First-principles data

PBEsol gives indium monoiodide (space group Cmcm) (under uniaxial strain of +1.6% in the [010] direction, other dimensions fixed) a mean electron effective mass of 0.18 m_e.